First-principles data

r2SCAN-L predicts that rhombohedral Sr-Ni-Cu-Al compound SrNiCuAl (R3m) has a mean atomic volume of 20.3 Å³/atom.